DFT results

| Formula | Space group | Case | Theory | Remark | Result | experiment |
|---|---|---|---|---|---|---|
| nickel monosilicide(101) | Pnma | outer planes as cut: Si/Si/Ni2/Ni at depths of 0.0/0.6/0.8/2.2 Å, axes: 5.2 × 3.4 × 5.6 Å | optB88-vdW//rev-vdW-DF2 | not checked against measurements | WF 5.14 eV | NiSi (Pnma): work function = 4.84 eV (approximate value) |
| alpha-Al2O3 | R-3c | interstitial C, in the growth that favours it most, with chemical potentials relative to the elements of 0 eV for C | r²SCAN with HSE06 band edges | a lower state may be missing; not checked against measurements | formation energy in the +2 charge state with the Fermi level at the valence band maximum 0.13 eV; formation energy in the +1 charge state with the Fermi level at the valence band maximum 5.18 eV; formation energy in the 0 charge state with the Fermi level at the valence band maximum 9.26 eV; formation energy in the -1 charge state with the Fermi level at the valence band maximum 14.14 eV; formation energy in the -2 charge state with the Fermi level at the valence band maximum 19.74 eV; formation energy with the Fermi level at midgap 8.24 eV | - |
| clean (110)-oriented RuAl surface | - | C atom (bonded to 3 H and N; one of 3 alike) of intact adsorbed NMe3, surface coverage 1.00 nm⁻² | RPBE ΔSCF on r²SCAN+rVV10 geometries | its lab check passed, but had no case like this | Fermi-referenced C 1s XPS binding energy calibrated to a single measured peak 285.74 eV | - |
| (2×2)-O/Ru(0001) (0.25 ML, hcp hollow) | - | N atom (bonded to 2 H and N; donating an H bond to O) of intact adsorbed N2H4, surface coverage 0.99 nm⁻² | RPBE ΔSCF on r²SCAN+rVV10 geometries | not checked against measurements | N 1s CLS (reference: N bonded to 2 H and N in N₂H₄ gas, adsorbate-free surface WF added) -1.50 eV | - |
| Y adatom on a free-standing 1H-MoS₂ monolayer with two neighbouring V_S2 column vacancies, top and bottom S missing in each | - | - | RPBE on r²SCAN+rVV10 geometries | the same calculation in r2SCAN+rVV10 missed its lab check | relative energy of the permeation transition state (reference: isolated atom) -1.73 eV; ETS for penetration vs. adatom on the pristine sheet 0.07 eV | - |
| pristine W(110) | - | reaction MoOCl4 → MoOCl3* + Cl* at a full inhibitor layer of (dimethylamino)trimethylsilane (bound by SiMe3(NMe2) → SiC5H14N* + ½ H2; 2.0 per nm²), less one molecule per cell,, slab cell with a surface area of 1.48 nm² | rev-vdW-DF2//r²SCAN+rVV10 | not checked against measurements | reaction energy from the separated reactants to the adsorbed products -6.54 eV | - |
| wet-etch step in which aqueous HF₂⁻ cleaves SiF₃-H at the Si-H bond | - | 3 additional explicit water molecules, 1 M etchant, associative mechanism | ωB97M-V/C-PCM//B3LYP-D4 | this method missed its lab check | ΔG(separated reactants → reactant complex) at 25 °C 35.4 kJ/mol; ΔG(INT1, adduct) at 25 °C relative to separated reactants -19.8 kJ/mol; relative Gibbs energy of TS2 at 25 °C (forming Si–F bond, 2 H transfers, separated reactants = 0) -0.8 kJ/mol; Gibbs free energy change from the separated reactants to the second intermediate, an adduct, at 25 °C -2.6 kJ/mol; Gibbs energy of the third transition state relative to the separated reactants (Si-H breaks and H transfer, 25 °C) 6.7 kJ/mol; Gibbs energy ΔG of the post-reactive complex relative to the reactants at infinite separation (25 °C) -140.4 kJ/mol | - |
| Ti₂AlC | P6₃/mmc | substitutional silver impurity at the aluminum site | r2SCAN meta-GGA | not checked against measurements | Ag impurity formation energy, referenced to bulk Ag and bulk Al 1.41 eV | - |
| WCl5 adsorbed on bare CoSi2(111), ending in a Si-Co-Si trilayer | - | coverage 0.91 per nm², reacted: split into WCl2 (on Co and Si), 2 × Cl (on Si) and Cl (on Co and Si), 3 W-Cl bonds opened | rev-vdW-DF2 | not checked against measurements; other products may be lower | reactive adsorption energy E_ads vs. gas-phase adsorbate (more negative = stronger binding) -4.18 eV | - |
| clean GaN(0001)-2×2 with Ga adatoms | - | neutral B atom on Ga's site, 1.05 nm² cell | rev-vdW-DF2//r²SCAN+rVV10 | r2SCAN+rVV10 missed its lab check | segregation energy from the fifth atomic layer to an adatom's place (negative if favourable) 1.48 eV; segregation energy from the fifth atomic layer to the top atomic layer (a site that bears an adatom) (negative if favourable) -0.59 eV; segregation energy from the fifth atomic layer to the top atomic layer (a threefold site) (negative if favourable) -0.83 eV; energy change on moving the solute from the fifth to the third atomic layer (negative if favourable) -0.14 eV | - |
| the gas-phase dissociation ZrCl2(OEt) → ZrCl(OEt) + Cl | - | - | B2GP-PLYP-D3(BJ)//ωB97X-D3(BJ) | not checked against measurements; a ground state's spin is unsure | bond dissociation energy D_0 5.42 eV | - |
| monoclinic (P21/c) Hf0.5Zr0.5O2 with Ca on 3.12% of the cation sites and compensating vacancies on 1.56% of the O sites | - | clamped to the polar phase's (001) plane at +2% biaxial strain, in its own lowest orientation, one quasi-random Zr16Hf15CaO63 cell | r²SCAN+rVV10 | - | effective coordination number of calcium 5.9; mean bond length around Ca 2.269 Å; effective coordination number of hafnium 6.6; mean bond length around Hf 2.122 Å; effective coordination number of zirconium 6.6; mean bond length around Zr 2.137 Å | - |
| HF attack on a SiH(GeH₃)(OH)-GeH₃ cluster representing SiGe with Si–Ge bond rupture in aqueous medium | - | 3 extra explicit H2O, [etchant] = 1 M, associative alternative to the lowest pathway found | r²SCAN-D4/SMD//B3LYP-D4 | this method missed its lab check; a structure keeps a stray imaginary mode; ωB97M-V's barriers for Ge and SiGe are far above those from measured etch rates | free energy of activation ΔG_act (25 °C, max. rise from reactants or any prior minimum) 75.1 kJ/mol | - |
| interstitial O₂ in amorphous In-Zn-O (In:Zn = 1:1) | - | at the edge of a void, where it stays an S = 1 O₂ molecule at net charge 0, neither O attached to a metal, electron chemical potential at the CBM, O₂ gas reservoir | HISS | a learned potential made the glass; not checked against measurements, and a related check on crystals missed; without dispersion; one site in one model | E_form, charge state 0 0.90 eV; E_form, charge state -1 -0.01 eV; E_form, charge state -2 -0.34 eV | - |
| gas-phase ion-pair formation e⁻ + SiH3(StBu) → SiH3⁻ + StBu⁺ (rearranged) + e⁻ | - | - | PBE0-D3(BJ)//ωB97X-D3(BJ) | not checked against measurements | thermodynamic energy threshold E_thr at 0 K 8.49 eV | - |
| Ir | Fm-3m, No. 225 | bismuth replacing iridium at the intrinsic stacking fault on the (111) plane | PBEsol on r²SCAN geometries | not checked against measurements | ΔE_seg (site adjacent to the fault plane, nearest position, negative = segregation favored) -0.311 eV | - |
| insertion reaction TaF₅ + SiH₂ → Ta(SiH₂F)F₄ in the gas phase | - | - | PBE0-D3(BJ)//ωB97X-D3(BJ) | the same calculation in ωB97M-V missed its lab check on transition metals' reaction enthalpies | molar reaction enthalpy ΔrH at T = 298 K -186.2 kJ/mol | - |
| rutile germanium dioxide | - | substitutional tin impurity at the germanium site, charge q = 0, n_def = 1×10²⁰ cm⁻³ | PBEsol (partly with r²SCAN force constants) + T-matrix and Boltzmann transport | the same calculation in r2SCAN missed its lab check | mean inverse phonon lifetime at 1.5 THz from defect-induced force-constant changes alone 0.11 ns⁻¹; mean inverse phonon lifetime at 2 THz from defect-induced force-constant changes alone 0.29 ns⁻¹; mean inverse phonon lifetime at 3 THz from defect-induced force-constant changes alone 1.6 ns⁻¹; mean inverse phonon lifetime at 4 THz from defect-induced force-constant changes alone 17 ns⁻¹; mean inverse phonon lifetime at 6 THz from defect-induced force-constant changes alone 26 ns⁻¹; mean inverse phonon lifetime at 8 THz from defect-induced force-constant changes alone 52 ns⁻¹ | - |
| gold | - | rhenium at a substitutional site | r2SCAN meta-GGA | - | site-projected magnetic moment at the solute, μ_solute 2.1 Bohr magnetons; change in total magnetic moment due to the defect 2.6 Bohr magnetons | - |
| antiparallel bilayer of PtSe2 on HfS2 in AbC CbA stacking | - | stacking order: bottom → top, anions: uppercase, in-plane lattices: strained to match | optB86b-vdW | not checked against measurements | out-of-plane potential difference (top minus bottom, in vacuum) 157.1 mV | - |
| bare Rh(111) surface | - | Si atom (in SiH; bonded to H, and to 3 Rh of the surface) of reacted SiH2I2 (split into SiH (on Rh), H (on Rh) and 2 × I (on Rh)), surface coverage 1.01 nm⁻² | PBEsol ΔSCF on r²SCAN+rVV10 geometries | its lab check passed, but had no case like this; other products may be lower | Fermi-referenced Si 2p3/2 XPS binding energy calibrated to a single measured peak 99.23 eV | - |
| silicon | Fd3̄m | brittle cleavage along a (111) sheet of Sn solutes occupying Si lattice sites, Γ_Sn = 1.95 nm⁻² (1 per 4 primitive 2D cells), cell charge q = 0, cleaved between atomic planes spaced by 2.36 Å | r2SCAN meta-GGA | on a k-mesh that may miss the band edges | calculated Eg with the two halves rigidly pulled apart by 2.2 Å 0.25 eV | - |
| melt-quenched amorphous InGaZnO₄ (quench rate 3 K/ps) | - | Zn atom (bonded to 5 O; 2.84 Å from the defect) at interstitial H (charge -1; as H on metal; nearest metals Zn at 1.6 Å, Ga at 2.0 Å, Zn at 2.2 Å, Zn at 2.8 Å and Ga at 2.9 Å) | r2SCAN meta-GGA | not checked against measurements; a learned potential made the glass; usually not the lowest form at this charge; without the cell's charged background, about 0.2 eV higher per unit of positive charge; with the core hole its sign may differ | ΔEB(Zn 1s, initial state) with respect to the pristine-film Zn average 0.04 eV; defect-induced initial-state shift in the Zn 1s binding energy of the same atom 0.10 eV | - |
| reaction CH3NH* → CH3* + NH* on Si/Ti-terminated C54-TiSi2(131) (axes a < b < c) | - | - | harmonic transition-state theory on RPBE//rev-vdW-DF2 | - | log10 kf(200 °C) in s⁻¹ -1.3; log10 kf(300 °C) in s⁻¹ 1.3; log10 kf(400 °C) in s⁻¹ 3.0; log10(k_rev/s⁻¹) at 300 °C, per site at unit coverages -6.1 | - |
| (2×1) Si₀.₅Ge₀.₅(100) with one chlorine atom chemisorbed on each atom of the surface dimers | - | etch step (*Ge)SiCl3 → *GeCl + SiCl2(g) (SiCl2 leaving; once the site has reacted with 2 Cl2), at the Si that starts bonded to Cl at 2.07, Cl at 2.07, Cl at 2.08, Cl at 2.69 and Ge at 2.55 Å, whose 2.07 Å bond breaks, whose 2.55 Å bond breaks, 1.22 nm² cell | HSE06-D3(BJ)//r²SCAN+rVV10 with a ωB97M-V cluster correction | r2SCAN+rVV10 missed its lab check on desorption; includes the strain of a crowded layer; may include the relief of strain in an etched pit; one random arrangement of the alloy; other bonds change too | ΔEr (final state: separated products) 1.08 eV; E_des of the gaseous product 0.11 eV | - |
| a-Al₂SiO₅ | - | reaction Si-O + HF → Si-F + H-O of one molecule with one Si-O bond, one representative site: d(Si–O) = 1.7 Å, attacked Si neighbors 4 O, leaving O neighbors 2 Si + 1 Al, ∠Si–O–X = 92°, 139° from this bond | r²SCAN+rVV10 | a learned potential made the glass; other bonds change too; includes a lasting rearrangement of the glass | change in zero-point energy on forming the prereaction complex from the gas-phase molecule and the empty glass 0.05 eV; ZPE(TS) − ZPE(free gas) − ZPE(empty glass) -0.01 eV; change in zero-point energy on reaction (from the free molecule and the empty glass) 0.11 eV | - |
| amorphous In₂O₃ | - | In atom (bonded to 4 O; to 5 O without the defect; 3.29 Å from the defect) at interstitial H (charge +1; as a hydroxyl; nearest metals In at 2.7 Å, In at 2.8 Å, In at 3.1 Å, In at 3.2 Å and In at 3.2 Å) | HSE06 on r²SCAN geometries | such values missed their lab check, which had only other elements; a learned potential made the glass; includes a lasting rearrangement of the glass | ¹¹⁵In quadrupolar coupling constant C_Q -244 MHz | - |
| interstitial hydrogen in amorphous indium zinc oxide (In:Zn = 1:3) | - | 153-atom cell, configuration 6, Fermi energy at the conduction band edge, ½H₂ reference | HISS | a learned potential made the glass; not checked against measurements; includes a lasting rearrangement of the glass | formation energy at the energetically preferred site for a hydroxyl beside a pair of trapped electrons, net charge -1 0.74 eV | - |
| defect of charge +2 consisting of holes self-trapped as a peroxide in an amorphous oxide of indium, gallium and zinc in the atomic ratio 1:2:1 | - | residing within a few Å of an O atom with states at the top of the valence band, original first shell: Zn at 1.89, 1.92 and 1.94 Å | HSE06 hybrid DFT | a learned potential made the glass; not checked against measurements, and a related check on crystals missed; a single hole may be bound too weakly; one site in one model; includes a lasting rearrangement of the glass | defect correlation energy U_eff -1.16 eV | - |
| the reactant complex of the gas-phase oxidative addition Rh(C2H4)Cp + NH3 → RhH(C2H4)(NH2)Cp | - | singlet | ωB97X-D3(BJ) | - | N-H internuclear distance for the bond broken in going from reactants to products 1.02 Å; Mayer bond order of the N–H bond broken in the reaction 0.97; r_Rh–N (bond formed during the reaction) 2.14 Å; Mayer bond order of the new Rh–N bond made by the reaction 0.39; r_Rh–H (bond formed during the reaction) 2.67 Å; Mayer bond order of the new Rh–H bond made by the reaction 0.00 | - |
| amorphous Ga-Zn-O with Ga:Zn = 1:1 | - | O atom (neighbours Ga at 1.87 Å (which has 3 O), Ga at 1.90 Å (5 O), Zn at 1.99 Å (5 O), Zn at 2.44 Å (4 O); 2.66 Å from the defect) at an O vacancy (charge +1; the missing O was bonded to 1 Ga and 2 Zn; nearest metals Ga at 1.5 Å, Zn at 2.1 Å, Zn at 2.2 Å, Ga at 2.9 Å and Ga at 3.2 Å) | r2SCAN meta-GGA | a learned potential made the glass; this form is never the stable one in HSE06 | local s spin magnetization inside the PAW sphere 0.009 electrons; p spin population ρp inside the atom's PAW sphere 0.089 electrons | - |
| gas-phase reaction InEtCl2 → InHCl2 + C2H4 | - | - | transition-state theory on r²SCAN-D4//PBE0-D3(BJ) | not checked against measurements | log10[k∞(200 °C)/s⁻¹] -9.4; log10[k∞(300 °C)/s⁻¹] -5.5; log10[k∞(400 °C)/s⁻¹] -2.8 | - |